Relaxed structures from a DFT study of a Si dangling bond (backed by three Si, a centre of the Pb family) near the interface of SiO2 on Si(001) (model 2)

They can include metastable forms and reference structures, such as a clean host or a free molecule. Learned potentials proposed many of the starting structures, and made any amorphous part.

A reaction's end (H9NO84Si167), relaxed in r2SCAN:
261
Lattice="12.1738 0 0 0 12.1738 0 0.0833 -0.0539 29.9199" pbc="T T T"
H 12.167 8.181 0.056
Si 9.091 6.963 0.174
Si 7.032 10.686 0.589
Si 4.186 5.251 0.683
O 8.724 5.514 0.805
O 7.856 7.851 0.751
Si 0.877 0.372 0.86
Si 10.053 2.969 1.071
Si 0.038 4.049 1.141
O 3.963 6.811 1.06
Si 11.191 7.744 1.074
O 2.045 11.416 1.11
Si 4.985 1.74 1.244
H 3.58 1.234 1.325
Si 10.878 11.603 1.29
O 3.017 9.098 1.867
Si 7.333 8.805 1.996
Si 6.183 0.03 2.234
Si 8.768 4.597 2.177
Si 1.145 2.325 2.293
Si 4.784 3.748 2.378
Si 12.09 6.03 2.405
Si 3.579 7.652 2.408
Si 2.533 10.563 2.43
Si 9.93 1.137 2.499
Si 11.008 9.619 2.481
Si 6.779 4.289 3.519
Si 5.601 7.997 3.542
Si 4.368 11.493 3.612
Si 7.952 0.642 3.658
Si 2.982 3.003 3.668
Si 1.819 6.661 3.67
Si 9.055 9.166 3.651
Si 10.304 5.453 3.779
Si 0.661 10.217 3.817
Si 11.661 1.812 3.877
Si 6.154 6.117 4.908
Si 3.694 1.161 4.97
Si 7.334 2.483 4.981
Si 2.412 4.834 5.04
Si 9.673 7.325 5.046
Si 4.95 9.719 5.029
Si 8.522 10.982 5.037
Si 10.985 3.659 5.147
Si 1.247 8.415 5.149
Si 0.072 12.101 5.124
Si 5.508 1.832 6.342
Si 4.309 5.47 6.309
Si 1.916 0.559 6.417
Si 9.132 3.032 6.424
Si 7.885 6.691 6.409
Si 11.532 7.878 6.429
Si 3.118 9.082 6.405
Si 6.724 10.356 6.413
Si 10.366 11.534 6.412
Si 0.635 4.27 6.476
Si 6.117 0.014 7.738
Si 4.898 3.652 7.719
Si 3.7 7.263 7.749
Si 9.762 1.191 7.763
Si 1.266 2.396 7.766
Si 8.52 4.864 7.772
Si 12.166 6.082 7.819
Si 7.304 8.523 7.77
Si 10.965 9.718 7.783
Si 2.5 10.913 7.775
Si 7.942 0.582 9.113
Si 11.605 1.776 9.121
Si 3.083 3.032 9.117
Si 6.705 4.243 9.13
Si 1.854 6.707 9.127
Si 5.487 7.91 9.134
Si 9.132 9.115 9.127
Si 0.642 10.326 9.121
Si 4.312 11.568 9.12
Si 10.341 5.456 9.158
Si 3.684 1.198 10.495
Si 7.308 2.385 10.472
Si 10.964 3.595 10.47
Si 2.461 4.867 10.464
Si 6.118 6.093 10.482
Si 9.746 7.312 10.495
Si 1.246 8.528 10.512
Si 4.892 9.753 10.492
Si 8.547 10.942 10.492
Si 0.039 12.13 10.514
Si 9.136 2.957 11.821
Si 0.62 4.245 11.797
Si 4.293 5.477 11.824
Si 6.717 10.364 11.847
Si 1.876 0.562 11.88
Si 5.502 1.786 11.871
Si 7.929 6.725 11.858
Si 11.563 7.934 11.86
Si 3.065 9.182 11.869
Si 10.381 11.501 11.876
Si 1.266 2.437 13.149
Si 8.517 4.82 13.101
Si 12.14 6.065 13.138
Si 3.706 7.332 13.147
Si 9.729 1.132 13.219
Si 4.922 3.651 13.182
Si 7.369 8.596 13.227
Si 10.995 9.717 13.329
Si 6.054 12.122 13.269
Si 2.447 10.939 13.352
Si 1.818 6.735 14.385
Si 11.614 1.793 14.462
Si 3.101 3.033 14.507
Si 6.758 4.262 14.539
Si 10.287 5.423 14.475
Si 5.534 7.955 14.52
Si 7.888 0.516 14.609
Si 9.151 9.162 14.715
Si 0.615 10.342 14.771
Si 4.285 11.495 14.752
Si 2.559 4.978 15.696
Si 10.981 3.597 15.792
Si 6.367 6.198 15.826
Si 7.416 2.441 15.869
Si 9.417 7.108 15.881
Si 12.166 0.138 16.025
Si 3.687 1.274 15.966
Si 1.171 8.344 15.98
Si 4.871 9.566 16.123
Si 8.502 10.982 16.17
O 7.882 6.649 16.447
Si 0.626 4.48 16.952
Si 4.234 6.029 17.041
Si 11.501 7.282 17.14
Si 5.58 1.98 17.21
Si 9.365 2.601 17.212
Si 10.118 0.274 17.26
Si 1.816 0.9 17.347
Si 3.221 8.221 17.298
O 12.144 5.849 17.611
Si 6.753 9.959 17.556
O 5.313 3.324 18.09
O 6.045 0.851 18.277
H 2.184 11.952 18.25
Si 1.469 2.986 18.504
O 11.345 8.075 18.544
O 9.144 3.358 18.681
Si 4.268 4.394 18.71
O 3.007 8.536 18.904
Si 6.041 11.609 19.043
O 2.888 3.601 19.055
O 9.913 10.165 19.181
O 8.836 7.844 19.424
Si 7.281 8.388 19.358
Si 10.51 11.653 19.413
O 6.253 7.118 19.503
Si 10.244 8.642 19.557
O 4.555 11.392 19.667
O 0.461 2.881 19.773
O 12.083 11.67 19.869
O 4.882 4.925 20.11
Si 8.913 3.207 20.283
O 7.096 11.689 20.277
Si 2.944 8.333 20.511
O 7.912 1.972 20.556
H 7.063 9.195 20.581
O 9.679 0.072 20.677
Si 5.378 6.36 20.66
O 2.342 0.019 20.851
O 10.329 2.915 21.006
O 8.234 4.49 21.013
O 4.062 7.253 20.999
O 1.441 7.94 20.959
O 10.961 8.661 20.995
Si 3.674 11.269 21.012
Si 8.147 0.454 21.056
Si 11.916 2.74 21.203
O 3.268 9.731 21.235
Si 0.759 12.09 21.197
Si 12.193 7.912 21.73
O 0.173 1.299 21.792
O 11.742 6.363 21.778
O 6.308 6.007 21.948
O 0.213 3.847 22.269
Si 7.307 4.777 22.327
O 0.63 10.958 22.318
O 4.565 11.699 22.285
H 7.963 0.316 22.503
O 6.503 3.421 22.746
Si 12.023 5.27 22.918
O 0.083 8.616 23.201
O 8.191 5.17 23.635
Si 12.173 10.195 23.577
O 1.136 5.801 23.735
Si 4.564 -0.004 23.825
O 4.896 1.574 23.804
O 10.666 10.747 23.8
O 10.776 5.235 23.92
Si 6.048 2.658 24.102
O 3.091 11.91 24.448
Si 9.419 4.774 24.627
O 8.147 10.591 24.709
O 5.663 11.419 24.73
O 7.28 1.896 24.827
O 9.531 3.167 24.835
O 6.205 8.863 24.847
O 5.396 6.382 24.905
O 0.894 10.496 24.9
Si 9.652 11.067 25.024
O 5.354 3.75 25.067
O 3.085 5.063 25.234
O 9.568 0.506 25.263
H 3.022 2.845 25.345
Si 1.525 5.483 25.253
Si 6.686 10.33 25.33
Si 8.762 1.904 25.5
Si 2.292 11.021 25.529
Si 4.657 5.105 25.561
O 0.655 4.17 25.72
Si 5.946 7.607 25.818
O 2.527 2.311 25.972
O 9.27 5.549 26.046
O 3.22 9.781 25.979
O 1.259 6.791 26.158
O 10.205 10.116 26.216
Si 1.183 2.941 26.641
O 7.321 7.236 26.582
O 0.226 1.641 26.913
O 4.802 7.95 26.913
O 1.982 11.865 26.879
O 6.711 10.312 26.966
O 8.642 2.178 27.076
O 4.823 5.223 27.155
Si 8.302 6.119 27.218
Si 3.702 9.039 27.342
H 3.628 1.488 27.474
O 11.981 8.524 27.543
Si 1.075 7.477 27.617
Si 11.025 9.854 27.576
Si 0.705 0.275 27.688
O 7.405 4.895 27.765
O 11.852 11.229 27.821
O 5.659 2.957 27.977
O 2.404 8.332 28.012
O 1.497 3.622 28.069
O 5.845 0.194 28.165
Si 5.887 4.525 28.153
O 4.441 10.091 28.346
Si 5.945 10.771 28.351
O 9.181 0.124 28.547
N 3.756 1.467 28.485
O 9.134 6.759 28.461
Si 8.723 1.689 28.607
O 0.939 6.209 28.647
H 3.36 0.596 28.822
O 9.93 9.76 28.782
H 3.18 2.219 28.852
Si 5.696 1.64 28.955
O 1.108 0.725 29.193
Si 1.396 4.74 29.24
O 7.343 1.814 29.404
O 9.813 2.597 29.404
O 5.563 5.099 29.625
Si 9.342 11.071 29.622
O 2.926 4.749 29.805

A reaction's end (H9NO84Si167), relaxed in r2SCAN:
261
Lattice="12.1738 0 0 0 12.1738 0 0.0833 -0.0539 29.9199" pbc="T T T"
H 2.974 2.418 0.129
H 12.115 8.202 0.084
Si 9.076 6.972 0.218
Si 7.054 10.764 0.539
N 3.305 1.585 0.609
Si 4.095 5.261 0.665
O 7.849 7.951 0.655
Si 0.825 0.449 0.876
O 8.596 5.595 0.924
O 3.796 6.807 1.044
Si 4.964 1.85 1.139
Si 10.083 3.022 1.097
Si 11.155 7.778 1.119
O 1.864 11.409 1.243
Si 0.025 4.134 1.261
Si 10.852 11.648 1.305
Si 7.307 8.853 1.938
O 2.93 9.116 1.899
Si 6.06 0.066 2.186
Si 8.724 4.601 2.221
Si 1.071 2.339 2.344
Si 4.741 3.786 2.382
Si 3.499 7.662 2.41
Si 9.855 1.169 2.494
Si 12.033 6.095 2.5
Si 10.954 9.662 2.502
Si 2.425 10.557 2.514
Si 6.732 4.298 3.547
Si 5.557 8.011 3.491
Si 7.851 0.679 3.626
Si 8.994 9.187 3.643
Si 4.288 11.506 3.617
Si 2.937 3.001 3.67
Si 1.776 6.689 3.729
Si 10.242 5.468 3.835
Si 11.574 1.828 3.908
Si 0.576 10.211 3.892
Si 6.104 6.147 4.902
Si 3.647 1.175 4.987
Si 7.269 2.491 5.001
Si 4.904 9.722 5.009
Si 8.446 11.012 5.013
Si 2.374 4.835 5.05
Si 9.603 7.352 5.065
Si 10.925 3.669 5.187
Si 1.189 8.421 5.211
Si 12.177 12.123 5.155
Si 4.266 5.486 6.314
Si 1.862 0.573 6.429
Si 5.454 1.839 6.364
Si 9.068 3.042 6.447
Si 7.821 6.712 6.423
Si 3.079 9.101 6.417
Si 6.667 10.368 6.406
Si 10.288 11.547 6.415
Si 0.593 4.273 6.49
Si 11.464 7.88 6.46
Si 6.067 0.018 7.748
Si 4.853 3.668 7.73
Si 9.704 1.2 7.778
Si 1.223 2.406 7.784
Si 8.462 4.88 7.784
Si 12.116 6.084 7.835
Si 3.656 7.276 7.756
Si 7.248 8.543 7.779
Si 10.902 9.734 7.791
Si 2.457 10.929 7.784
Si 7.89 0.587 9.126
Si 11.557 1.781 9.129
Si 3.041 3.045 9.129
Si 6.656 4.253 9.145
Si 1.809 6.718 9.132
Si 5.439 7.922 9.145
Si 9.079 9.124 9.139
Si 0.593 10.337 9.12
Si 4.266 11.578 9.132
Si 10.29 5.458 9.168
Si 3.646 1.21 10.504
Si 7.263 2.392 10.482
Si 10.919 3.599 10.478
Si 2.419 4.88 10.471
Si 6.075 6.105 10.492
Si 9.703 7.319 10.5
Si 1.202 8.54 10.514
Si 4.847 9.763 10.503
Si 8.502 10.95 10.505
Si 12.172 12.137 10.52
Si 9.095 2.959 11.828
Si 0.579 4.252 11.8
Si 4.252 5.486 11.831
Si 1.839 0.568 11.884
Si 5.462 1.794 11.883
Si 7.891 6.73 11.865
Si 11.524 7.94 11.862
Si 3.021 9.189 11.877
Si 6.674 10.37 11.856
Si 10.343 11.505 11.882
Si 1.232 2.443 13.149
Si 8.484 4.825 13.106
Si 12.104 6.073 13.141
Si 9.695 1.136 13.223
Si 4.885 3.661 13.19
Si 3.669 7.339 13.153
Si 7.334 8.601 13.23
Si 10.964 9.723 13.332
Si 6.016 12.129 13.278
Si 2.413 10.948 13.36
Si 1.785 6.737 14.39
Si 11.585 1.793 14.46
Si 3.063 3.039 14.512
Si 6.726 4.266 14.542
Si 10.256 5.427 14.477
Si 5.502 7.959 14.521
Si 7.856 0.517 14.611
Si 9.122 9.163 14.713
Si 0.584 10.347 14.776
Si 4.251 11.502 14.763
Si 2.526 4.981 15.704
Si 10.962 3.599 15.786
Si 6.34 6.202 15.826
Si 7.389 2.443 15.866
Si 9.389 7.112 15.884
Si 12.138 0.144 16.028
Si 3.652 1.286 15.973
Si 1.147 8.348 15.981
Si 4.85 9.57 16.126
Si 8.478 10.981 16.166
O 7.854 6.655 16.448
Si 0.595 4.484 16.968
Si 4.211 6.028 17.039
Si 11.476 7.291 17.139
Si 5.554 1.985 17.208
Si 9.348 2.598 17.193
Si 10.091 0.268 17.261
Si 3.204 8.219 17.294
Si 1.782 0.911 17.356
O 12.106 5.855 17.617
Si 6.745 9.951 17.551
O 5.306 3.328 18.095
H 2.152 11.95 18.239
O 6.012 0.842 18.261
Si 1.448 2.999 18.528
O 11.333 8.104 18.532
O 9.157 3.373 18.653
Si 4.259 4.399 18.712
O 3.004 8.521 18.901
O 2.88 3.605 19.048
Si 6.024 11.601 19.026
O 9.889 10.164 19.225
O 8.837 7.837 19.433
Si 7.283 8.382 19.354
Si 10.479 11.658 19.422
O 6.261 7.108 19.495
Si 10.242 8.64 19.572
O 4.533 11.351 19.624
O 0.473 2.924 19.823
O 12.055 11.683 19.861
O 4.872 4.93 20.113
Si 8.914 3.217 20.251
O 7.063 11.706 20.272
O 7.888 1.997 20.503
Si 2.943 8.318 20.507
H 7.057 9.194 20.573
O 9.645 0.091 20.676
Si 5.39 6.358 20.66
O 2.335 0.038 20.788
O 1.449 7.877 20.94
Si 8.112 0.487 21.036
O 10.314 2.889 20.989
O 8.26 4.521 20.961
O 4.088 7.271 21.006
O 10.978 8.629 21.001
Si 3.649 11.263 20.97
Si 11.897 2.739 21.233
O 3.223 9.732 21.218
Si 0.761 12.096 21.171
Si 12.212 7.879 21.734
O 0.165 1.288 21.792
O 11.736 6.341 21.83
O 6.33 6 21.941
O 4.546 11.702 22.23
O 0.14 3.822 22.341
Si 7.388 4.815 22.308
O 0.695 10.942 22.274
H 7.92 0.378 22.484
O 6.668 3.436 22.788
Si 12.057 5.27 22.984
O 0.155 8.605 23.19
O 8.332 5.276 23.548
Si 0.096 10.187 23.551
O 5.046 1.557 23.71
O 1.217 5.777 23.72
Si 4.624 0.007 23.763
O 10.764 10.739 23.769
Si 6.175 2.624 24.101
O 10.89 5.309 24.087
O 3.168 11.982 24.446
Si 9.468 4.809 24.613
O 8.243 10.659 24.646
O 5.722 11.368 24.612
O 9.572 3.188 24.686
O 7.381 1.837 24.862
O 5.782 6.274 24.934
O 6.397 8.869 24.933
O 1.006 10.496 24.858
O 3.331 5.282 24.994
Si 9.758 11.083 24.984
O 5.492 3.685 25.098
O 9.72 0.526 25.207
Si 1.742 5.423 25.192
Si 6.797 10.395 25.296
Si 8.905 1.914 25.424
Si 4.828 5.087 25.489
Si 2.402 11.025 25.496
O 1.113 3.981 25.619
Si 6.114 7.575 25.836
O 3.358 9.775 25.867
O 9.206 5.472 26.071
O 1.349 6.627 26.209
O 10.269 10.128 26.19
O 0.434 1.595 26.82
O 2.899 2.37 26.816
Si 1.383 2.931 26.829
O 7.402 7.283 26.768
O 4.806 7.809 26.754
O 6.844 10.59 26.922
O 2.11 11.792 26.884
O 8.917 2.249 27.002
O 4.78 5.131 27.107
H 3.667 2.824 27.177
Si 3.8 8.973 27.207
Si 8.315 6.054 27.291
O 12.049 8.511 27.477
Si 11.113 9.857 27.536
Si 1.144 7.464 27.585
Si 0.841 0.25 27.668
O 7.353 4.847 27.801
O 11.963 11.212 27.769
O 2.478 8.348 27.902
O 5.545 2.916 28.068
O 1.042 3.757 28.162
Si 5.821 4.516 28.166
O 4.661 9.922 28.203
O 5.63 0.284 28.274
Si 5.993 10.852 28.307
O 9.377 0.14 28.471
Si 9.021 1.719 28.508
O 9.203 6.618 28.527
O 0.979 6.339 28.759
O 10.015 9.772 28.752
H 3.271 11.538 28.816
Si 6.023 1.685 29.029
O 1.102 0.736 29.195
O 7.609 1.836 29.265
Si 1.297 4.831 29.323
O 10.014 2.637 29.392
H 3.069 11.228 29.451
O 5.481 5.146 29.609
Si 9.419 11.089 29.577
O 2.884 4.685 29.736
H 3.319 0.773 29.86

A reaction's end (H9NO84Si167), relaxed in HSE06:
261
Lattice="12.1738 0 0 0 12.1738 0 0.0833 -0.0539 29.9199" pbc="T T T"
H 12.147 8.163 0.074
Si 9.079 6.957 0.206
Si 7.038 10.689 0.601
Si 4.178 5.256 0.699
O 7.849 7.855 0.769
Si 0.87 0.373 0.881
O 8.711 5.519 0.854
Si 10.042 2.971 1.094
O 3.968 6.811 1.088
Si 11.177 7.739 1.101
O 2.043 11.428 1.136
Si 0.023 4.053 1.162
Si 5.003 1.736 1.291
Si 10.88 11.598 1.323
H 3.597 1.229 1.395
O 3.013 9.1 1.888
Si 7.332 8.81 2.011
Si 8.768 4.595 2.213
Si 6.198 0.021 2.261
Si 1.14 2.331 2.304
Si 4.79 3.754 2.395
Si 12.082 6.03 2.43
Si 3.576 7.657 2.427
Si 2.534 10.566 2.446
Si 9.932 1.137 2.52
Si 11.009 9.613 2.506
Si 6.779 4.288 3.544
Si 5.601 8.003 3.556
Si 4.373 11.491 3.624
Si 7.959 0.639 3.682
Si 2.983 3.005 3.674
Si 1.816 6.662 3.684
Si 9.052 9.166 3.666
Si 10.304 5.451 3.806
Si 0.663 10.216 3.833
Si 11.664 1.815 3.89
Si 6.154 6.121 4.92
Si 3.696 1.162 4.973
Si 7.334 2.481 4.997
Si 2.411 4.833 5.046
Si 4.95 9.72 5.043
Si 9.671 7.327 5.06
Si 8.526 10.98 5.054
Si 0.073 12.102 5.133
Si 10.987 3.658 5.163
Si 1.248 8.414 5.162
Si 5.506 1.831 6.348
Si 4.309 5.47 6.313
Si 1.918 0.559 6.419
Si 9.133 3.03 6.434
Si 7.884 6.693 6.419
Si 11.531 7.878 6.437
Si 3.119 9.081 6.413
Si 6.724 10.356 6.422
Si 10.369 11.531 6.42
Si 0.638 4.27 6.485
Si 6.116 0.015 7.741
Si 4.898 3.652 7.72
Si 9.764 1.189 7.766
Si 1.27 2.395 7.768
Si 8.52 4.864 7.776
Si 12.166 6.083 7.823
Si 3.7 7.261 7.75
Si 7.303 8.524 7.775
Si 10.967 9.717 7.788
Si 2.5 10.913 7.775
Si 7.943 0.581 9.11
Si 11.607 1.775 9.118
Si 3.085 3.031 9.115
Si 6.704 4.242 9.128
Si 1.855 6.707 9.125
Si 5.486 7.909 9.132
Si 9.131 9.114 9.126
Si 0.644 10.326 9.119
Si 4.311 11.568 9.117
Si 10.34 5.456 9.157
Si 3.684 1.197 10.489
Si 7.308 2.382 10.464
Si 10.964 3.593 10.462
Si 2.462 4.867 10.457
Si 6.118 6.093 10.476
Si 9.745 7.311 10.491
Si 1.246 8.529 10.507
Si 4.891 9.752 10.484
Si 8.547 10.942 10.486
Si 0.04 12.129 10.508
Si 9.136 2.953 11.807
Si 0.62 4.245 11.782
Si 4.293 5.478 11.814
Si 6.715 10.365 11.834
Si 1.876 0.56 11.869
Si 5.503 1.783 11.861
Si 7.928 6.724 11.851
Si 11.562 7.935 11.85
Si 3.065 9.183 11.859
Si 10.382 11.499 11.865
Si 1.264 2.436 13.129
Si 8.516 4.814 13.083
Si 12.138 6.064 13.12
Si 3.707 7.333 13.133
Si 9.727 1.128 13.203
Si 4.924 3.651 13.165
Si 7.367 8.599 13.21
Si 10.995 9.718 13.317
Si 2.447 10.938 13.34
Si 6.051 12.119 13.256
Si 11.613 1.79 14.437
Si 1.816 6.738 14.361
Si 3.1 3.032 14.479
Si 6.759 4.254 14.52
Si 10.287 5.417 14.45
Si 5.534 7.959 14.502
Si 7.888 0.511 14.59
Si 9.147 9.164 14.695
Si 4.283 11.492 14.738
Si 0.616 10.342 14.755
Si 2.562 4.979 15.662
Si 7.414 2.43 15.849
Si 10.982 3.591 15.765
Si 6.373 6.198 15.793
Si 9.415 7.106 15.846
Si 3.682 1.278 15.939
Si 12.169 0.142 16
Si 1.168 8.34 15.958
Si 4.869 9.564 16.109
Si 8.498 10.981 16.151
O 7.885 6.648 16.412
Si 0.629 4.481 16.914
Si 4.24 6.031 16.996
Si 11.494 7.276 17.108
Si 10.12 0.275 17.224
Si 5.57 1.981 17.186
Si 9.364 2.598 17.18
Si 1.813 0.917 17.321
Si 3.216 8.209 17.27
Si 6.747 9.972 17.543
O 12.135 5.843 17.562
O 5.32 3.341 18.04
H 2.183 11.977 18.23
O 5.994 0.854 18.269
Si 1.479 3.007 18.474
O 11.331 8.044 18.52
O 9.138 3.353 18.647
Si 4.28 4.407 18.668
O 2.989 8.484 18.879
O 2.903 3.615 19.007
Si 6.027 11.617 19.036
O 9.958 10.165 19.132
O 8.832 7.874 19.425
Si 7.28 8.412 19.353
Si 10.52 11.659 19.377
O 6.257 7.143 19.501
Si 10.254 8.643 19.535
O 4.56 11.378 19.689
O 0.49 2.926 19.755
O 12.086 11.706 19.843
O 4.893 4.939 20.066
Si 8.922 3.21 20.25
O 7.092 11.704 20.257
O 7.929 1.975 20.534
Si 2.931 8.298 20.486
O 9.676 0.06 20.636
Si 5.387 6.361 20.641
H 7.058 9.228 20.568
O 2.34 0.014 20.836
O 1.437 7.889 20.948
Si 8.156 0.457 21.029
O 10.345 2.915 20.951
O 8.252 4.487 20.992
O 4.067 7.246 20.986
O 10.979 8.669 20.966
Si 3.651 11.242 21.008
Si 11.929 2.772 21.171
O 3.223 9.709 21.192
Si 0.756 12.117 21.173
Si 12.191 7.915 21.723
O 0.197 1.336 21.761
O 11.698 6.385 21.813
O 6.319 5.992 21.921
O 0.19 3.873 22.253
Si 7.328 4.773 22.307
O 0.603 11.005 22.305
O 4.497 11.626 22.323
H 7.983 0.313 22.476
O 6.538 3.415 22.732
Si 12.004 5.281 22.933
O 0.1 8.65 23.175
O 8.214 5.172 23.609
Si 12.185 10.221 23.566
O 4.947 1.55 23.741
O 1.123 5.801 23.736
Si 4.582 -0.01 23.831
O 10.681 10.756 23.831
O 10.781 5.224 23.958
Si 6.065 2.658 24.083
O 3.119 12.024 24.543
Si 9.408 4.782 24.641
O 8.155 10.596 24.733
O 5.666 11.391 24.723
O 7.285 1.895 24.828
O 9.514 3.18 24.873
O 5.47 6.344 24.928
O 6.233 8.849 24.868
O 0.942 10.524 24.863
O 5.359 3.739 25.033
Si 9.658 11.076 25.045
O 3.108 5.176 25.202
Si 1.538 5.482 25.247
O 9.569 0.514 25.272
Si 6.695 10.32 25.346
H 2.673 1.826 25.35
Si 8.755 1.906 25.519
Si 4.662 5.082 25.546
Si 2.309 11.041 25.549
O 0.698 4.149 25.715
Si 5.963 7.588 25.831
O 9.236 5.568 26.05
O 3.24 9.809 25.987
O 2.639 2.418 26.106
O 1.205 6.767 26.166
O 10.208 10.128 26.238
O 7.319 7.263 26.645
Si 1.21 2.951 26.674
O 0.238 1.651 26.914
O 4.781 7.926 26.883
O 1.974 11.881 26.89
O 6.699 10.331 26.979
O 8.628 2.154 27.097
O 4.811 5.173 27.144
Si 8.292 6.124 27.247
Si 3.704 9.022 27.334
H 3.602 1.608 27.568
Si 1.059 7.47 27.615
O 11.979 8.532 27.559
Si 11.028 9.861 27.594
Si 0.699 0.287 27.706
O 7.39 4.902 27.781
O 11.859 11.233 27.827
O 5.688 2.942 28.022
O 2.395 8.324 27.98
O 1.492 3.642 28.095
O 5.77 0.177 28.203
Si 5.875 4.514 28.159
O 4.451 10.037 28.364
Si 5.93 10.762 28.37
O 9.134 6.736 28.496
O 9.215 0.124 28.576
N 3.748 1.527 28.572
Si 8.718 1.673 28.63
O 0.935 6.223 28.669
O 9.944 9.766 28.805
H 3.338 0.654 28.88
Si 5.687 1.625 28.996
H 3.205 2.277 28.987
O 1.093 0.724 29.213
Si 1.381 4.757 29.265
O 7.339 1.742 29.427
O 9.78 2.607 29.431
O 5.532 5.102 29.619
Si 9.354 11.071 29.648
O 2.899 4.759 29.856
